Within BLYP, NaKS₂O₅ (P2₁/m) (remark: doubtful: it includes the strain energy of another functional's geometry) is found to have a ΔH_mix relative to K₂S₂O₅ (P21/m) and Na₂S₂O₅ (P21/m) of 7.097 meV/atom.